| crystal | system | functional | remark | result |
|---|---|---|---|---|
| Si40C44H60 model of a-SiC:H at 42 at% H | reaction Si-Si + H2S → Si-SH + H-Si of one molecule with one Si-Si bond, Si–Si scission at a site chosen as representative, 2.31 Å bond, target Si bound to 1 H, 2 C and 1 Si, leaving-group Si to 2 C and 2 Si at 103°, 113° and 114° to the cleaved bond | rev-vdW-DF2 on r2SCAN+rVV10 geometries | barely checked against measurements; the glass is a bond-switching model; other bonds change too; probably about 0.2 eV too low, to judge by coupled cluster on molecules | energy of the transition state with respect to the separated reactants (free molecule and glass) 2.40 eV; reaction barrier measured from the molecule's most stable state beside the bond 2.04 eV |
| a-GeO2 | reaction Ge-O + CH3OH → Ge-OCH3 + H-O of one molecule with one Ge-O bond, attack on Ge bonded to 4 O, cleaving one typical 1.74 Å bond to O that bridges 2 Ge at 126° | r2SCAN+rVV10 | barely checked against measurements; a learned potential made the glass; probably about 0.2 eV too low, to judge by coupled cluster on molecules; the highest of 2 saddles | energy of the transition state with respect to the separated reactants (free molecule and glass) 0.79 eV |
| a-Y2O3 | reaction Y-O + H2 → Y-H + H-O of one molecule with one Y-O bond, attack on the Y of an YO6 unit at one 2.32 Å bond chosen for a low saddle point, leaving O shared by 3 Y at 96° and 131° to that bond | r2SCAN+rVV10 | barely checked against measurements; a learned potential made the glass; other bonds change too; probably about 0.2 eV too low, to judge by coupled cluster on molecules; the search is unsure in glasses with a metal | energy of the transition state with respect to the separated reactants (free molecule and glass) 0.25 eV |
| bare Pt(111) facet | reaction Pt(MeCp)Me3 → C9H15Pt* + H* (dissociative adsorption), periodic surface cell, 1.07 nm² | rev-vdW-DF2//r2SCAN+rVV10 | r2SCAN+rVV10 missed its lab check on barriers; its electronic state is in doubt | relative energy of the transition state (zero = separated reactants) -0.39 eV; activation energy of the reverse reaction 0.96 eV |
| organosilicate glass (SiCOH) with 25% of its bridges as Si-CH2-Si (Si32C16O48H32 model) | reaction Si-C + H2S → Si-SH + H-C of one molecule with one Si-C bond, one typical bond, r = 1.84 Å, θ(Si–C–X) = 110°/110°/110°, nearest neighbors of attacked Si: 3 O and 1 C, of leaving C: 2 H and 2 Si | PBE0-D3(BJ) on r2SCAN+rVV10 geometries | barely checked against measurements; the glass is a bond-switching model; other bonds change too; probably about 0.2 eV too low, to judge by coupled cluster on molecules | energy of the transition state with respect to the separated reactants (free molecule and glass) 2.62 eV; reaction barrier measured from the molecule's most stable state beside the bond 3.13 eV |
| amorphous Si3N4 with 4.3 NH2 and 4.3 NH per nm² | etch step (*N)2(*NH)SiF + HF(g) + HF(g) → (*N)(*NH)SiF2 + *NH + HF(g) (HF breaking the Si-N back bond (to *N), with a second HF as the proton's relay), at the Si that starts bonded to F at 1.61, N at 1.70, N at 1.78 and N at 1.82 Å, whose 1.78 Å bond breaks, 1.16 nm² cell | rev-vdW-DF2//r2SCAN+rVV10 | r2SCAN+rVV10 missed its lab check on barriers; a higher saddle may lie on the way; its edge-sharing tetrahedra may be unusually reactive; one patch of a glass that a learned potential made; one site of one small amorphous model; the surface is metastable, as it has a lower form | transition state energy E_TS referenced to the free reactants -0.14 eV; activation energy of the reverse reaction starting from the adsorbed products 1.48 eV |
| FSG (SiOF) with 7 at.% F (modeled as Si36F8O68) | reaction Si-F + H2S → Si-SH + HF of one molecule with one Si-F bond, evaluated at one typical 1.58 Å bond, with the attacked Si centre forming one Si–F bond (1.58 Å) and three Si–O bonds (1.60, 1.60, 1.62 Å), and the displaced F linked to 1 Si | r2SCAN on r2SCAN+rVV10 geometries | barely checked against measurements; the glass is a bond-switching model; probably about 0.2 eV too low, to judge by coupled cluster on molecules | energy of the transition state with respect to the separated reactants (free molecule and glass) 2.03 eV; reaction barrier measured from the molecule's most stable state beside the bond 2.25 eV |
| SiOCN glass (H atomic fraction 11%, model stoichiometry Si40O40N18C10H14) | reaction Si-N + H2S → Si-SH + H-N of one molecule with one Si-N bond, one representative bond, length 1.81 Å, reacting Si center with 2 O and 2 N neighbors, departing N with 3 Si at 106° and 127° relative to the bond | r2SCAN+rVV10 | barely checked against measurements; the glass is a bond-switching model; probably about 0.2 eV too low, to judge by coupled cluster on molecules | energy of the transition state with respect to the separated reactants (free molecule and glass) 2.06 eV; reaction barrier measured from the molecule's most stable state beside the bond 2.46 eV |
| a-GeS2 | reaction Ge-S + HCl → Ge-Cl + H-S of one molecule with one Ge-S bond, one site chosen for a low-lying TS, d(Ge–S) = 2.34 Å, ∠Ge–S–Ge = 83°, 2 S on the attacked Ge, 2 Ge on the leaving S | PBE0-D3(BJ) on r2SCAN+rVV10 geometries | barely checked against measurements; a learned potential made the glass; probably about 0.2 eV too low, to judge by coupled cluster on molecules | energy of the transition state with respect to the separated reactants (free molecule and glass) 0.17 eV; reaction barrier measured from the molecule's most stable state beside the bond 0.27 eV |
| a-TeO2 | reaction Te-O + H2O → Te-OH + H-O of one molecule with one Te-O bond, one site chosen for a low-lying TS, d(Te–O) = 2.13 Å, ∠Te–O–Te = 112°, 4 O on the attacked Te, 2 Te on the leaving O | r2SCAN on r2SCAN+rVV10 geometries | barely checked against measurements; a learned potential made the glass; probably about 0.2 eV too low, to judge by coupled cluster on molecules; a higher saddle may lie on the way | energy of the transition state with respect to the separated reactants (free molecule and glass) 0.29 eV |
| a-Ta3N5 | reaction Ta-N + HBr → Ta-Br + H-N of one molecule with one Ta-N bond, single representative site, r(Ta–N) = 2.12 Å, 6 N on the attacked Ta, 4 Ta on the leaving N, angles to the bond 88°/99°/171° | rev-vdW-DF2 on r2SCAN+rVV10 geometries | barely checked against measurements; a learned potential made the glass; other bonds change too; probably about 0.2 eV too low, to judge by coupled cluster on molecules; the search is unsure in glasses with a metal; leaves out any barrier to the bond's final parting | energy of the transition state with respect to the separated reactants (free molecule and glass) 4.04 eV; reaction barrier measured from the molecule's most stable state beside the bond 0.26 eV |
| silicon-rich hydrogenated amorphous silicon nitride (SiN:H) with 13% H (modelled as Si52N56H16) | reaction Si-H + HCl → Si-Cl + H2 of one molecule with one Si-H bond, at one 1.48 Å bond picked for a low transition state, with the attacked Si bonded to 1 H and 3 N, and the leaving H to 1 Si | r2SCAN on r2SCAN+rVV10 geometries | barely checked against measurements; the glass is a bond-switching model; probably about 0.2 eV too low, to judge by coupled cluster on molecules | energy of the transition state with respect to the separated reactants (free molecule and glass) 1.07 eV; reaction barrier measured from the molecule's most stable state beside the bond 1.14 eV |
| P2O5-SiO2 glass with an atomic ratio Si:P of 8:1 (model composition Si32P4O74) | reaction P=O + HCl → P(Cl)-OH of one molecule with one P=O bond, representative site with d(P=O) = 1.45 Å, nearest-neighbour O at 1.45, 1.55, 1.55 and 1.59 Å from the attacked P, =O atom bound to 1 P | rev-vdW-DF2 on r2SCAN+rVV10 geometries | barely checked against measurements; the glass is a bond-switching model; probably about 0.2 eV too low, to judge by coupled cluster on molecules | energy of the transition state with respect to the separated reactants (free molecule and glass) 1.19 eV; reaction barrier measured from the molecule's most stable state beside the bond 1.40 eV |
| bare W(110) facet | reaction Pt(MeCp)Me3 → Pt(MeCp)Me2* + Me* (dissociative adsorption), periodic surface cell, 1.13 nm² | rev-vdW-DF2//r2SCAN+rVV10 | r2SCAN+rVV10 missed its lab check on barriers; a barrierless path may exist; a higher saddle may lie on the way; crowded by its periodic images | relative energy of the transition state (zero = separated reactants) -3.70 eV; activation energy of the reverse reaction 1.43 eV |
| a-Hf2Si2O5N2 | reaction Si-N + HCl → Si-Cl + H-N of one molecule with one Si-N bond, single bond of length 1.7 Å chosen for a low saddle-point energy, nearest neighbours 3 O and 1 N for the attacked Si, 2 Si and 2 Hf for the leaving N, angles to the bond at the latter 88°, 121° and 142° | rev-vdW-DF2 on r2SCAN+rVV10 geometries | barely checked against measurements; a learned potential made the glass; probably about 0.2 eV too low, to judge by coupled cluster on molecules; the search is unsure in glasses with a metal; the highest of 2 saddles; the attacked bond doesn't fully break | energy of the transition state with respect to the separated reactants (free molecule and glass) 0.90 eV |
| a-ZnSnO3 | reaction Sn-O + NH3 → Sn-NH2 + H-O of one molecule with one Sn-O bond, on average for 3 bonds taken as representative | PBE0-D3(BJ) on r2SCAN+rVV10 geometries | barely checked against measurements; a learned potential made the glass; probably about 0.2 eV too low, to judge by coupled cluster on molecules; the search is unsure in glasses with a metal; at some sites the attacked bond doesn't fully break; a higher saddle may lie on the way; at some sites the energy may include a settling of the glass; at some sites it includes a lasting rearrangement of the glass | energy of the transition state with respect to the separated reactants (free molecule and glass) 2.34 eV |
| porous carbon-doped oxide (SiCOH) with a methyl-to-silicon ratio of 2:3 (Si27C18O45H54 supercell) | reaction Si-CH3 + H2S → Si-SH + CH4 of one molecule with one Si-CH3 bond, scissile bond of 1.84 Å chosen to give a low-energy transition structure, attacked Si center bearing 3 O and 1 C, departing C bearing 3 H and 1 Si, angled 111°, 111° and 112° from that bond | r2SCAN on r2SCAN+rVV10 geometries | barely checked against measurements; the glass is a bond-switching model; probably about 0.2 eV too low, to judge by coupled cluster on molecules | energy of the transition state with respect to the separated reactants (free molecule and glass) 2.30 eV; reaction barrier measured from the molecule's most stable state beside the bond 2.45 eV |
| a-Ga2O3 | reaction Ga-O + H2 → Ga-H + H-O of one molecule with one Ga-O bond, for one representative 1.92 Å Ga–O bond, attacked Ga coordinated by 5 O, leaving O by 3 Ga, at 113° and 115° to the breaking bond | r2SCAN on r2SCAN+rVV10 geometries | barely checked against measurements; a learned potential made the glass; probably about 0.2 eV too low, to judge by coupled cluster on molecules; the search is unsure in glasses with a metal; reducing the cations instead may be far more favourable; a higher saddle may lie on the way | energy of the transition state with respect to the separated reactants (free molecule and glass) 2.27 eV; reaction barrier measured from the molecule's most stable state beside the bond 1.53 eV |
| a-Si2N2O with coverages of 1.7 nm⁻² for NH2, 3.4 nm⁻² for OH and 3.4 nm⁻² for NH | etch step (*NH)2(*O)SiF + HF(g) + HF(g) → (*NH)(*O)SiF2 + *NH2 + HF(g) (HF breaking the Si-N back bond, with a second HF as the proton's relay), Si–F = 1.59 Å, Si–O = 1.64 Å and Si–N = 1.69/1.71 Å at the reacting Si before scission of its 1.71 Å bond, 1.18 nm² supercell | RPBE//r2SCAN+rVV10 | r2SCAN+rVV10 missed its lab check on barriers; a higher saddle may lie on the way; its edge-sharing tetrahedra may be unusually reactive; one patch of a glass that a learned potential made; one site of one small amorphous model; the saddle covers only a later part of the step; the saddle covers only part of the step; the surface is metastable, as it has a lower form | transition state energy E_TS referenced to the free reactants -0.04 eV; activation energy of the reverse reaction starting from the adsorbed products 0.84 eV |
| amorphous InGaZnO4 | reaction Zn-O + NH3 → Zn-NH2 + H-O of one molecule with one Zn-O bond, at one 1.97 Å bond picked for a low transition state, with the attacked Zn bonded to 5 O, and the leaving O to 2 Zn, 1 Ga and 1 In at angles of 91°, 104° and 148° to the bond | r2SCAN on r2SCAN+rVV10 geometries | barely checked against measurements; a learned potential made the glass; other bonds change too; probably about 0.2 eV too low, to judge by coupled cluster on molecules; the search is unsure in glasses with a metal; the attacked bond doesn't fully break; includes a lasting rearrangement of the glass; a higher saddle may lie on the way | energy of the transition state with respect to the separated reactants (free molecule and glass) 0.29 eV |
| a-GeSe2 | reaction Ge-Se + H2O → Ge-OH + H-Se of one molecule with one Ge-Se bond, min. found across such bonds | rev-vdW-DF2 on r2SCAN+rVV10 geometries | barely checked against measurements; a learned potential made the glass; probably about 0.2 eV too low, to judge by coupled cluster on molecules | energy of the transition state with respect to the separated reactants (free molecule and glass) 0.20 eV |
| α-quartz SiO2(10-10) with 7.6 vicinal silanols per 100 Å² | etch step (*O)3Si(OH) + HF(g) + HF(g) → (*O)3SiF + HF(g) + H2O(g) (HF replacing OH, with a second HF as the proton's relay), supercell cross-section 1.31 nm² | HSE06-D3(BJ)//r2SCAN+rVV10 with a ωB97M-V cluster correction | r2SCAN+rVV10 missed its lab check on barriers | transition state energy E_TS referenced to the free reactants -0.02 eV |
| a-HfSiO4 | reaction Si-O + H2S → Si-SH + H-O of one molecule with one Si-O bond, min. found across such bonds | PBE0-D3(BJ) on r2SCAN+rVV10 geometries | barely checked against measurements; a learned potential made the glass; probably about 0.2 eV too low, to judge by coupled cluster on molecules; the search is unsure in glasses with a metal; the molecule may have easier ways to react; the attacked bond doesn't fully break; a higher saddle may lie on the way | energy of the transition state with respect to the separated reactants (free molecule and glass) 0.18 eV |
| a-LaAlO3 | reaction La-O + CH3OH → La-OCH3 + H-O of one molecule with one La-O bond, at a representative 2.68 Å La–O bond, with the attacked La coordinated by 6 O, and the leaving O by 1 Al and 3 La at 92°, 100° and 141° to that bond | rev-vdW-DF2 on r2SCAN+rVV10 geometries | barely checked against measurements; a learned potential made the glass; other bonds change too; probably about 0.2 eV too low, to judge by coupled cluster on molecules; the search is unsure in glasses with a metal; the attacked bond doesn't fully break | energy of the transition state with respect to the separated reactants (free molecule and glass) 2.86 eV; reaction barrier measured from the molecule's most stable state beside the bond 0.82 eV |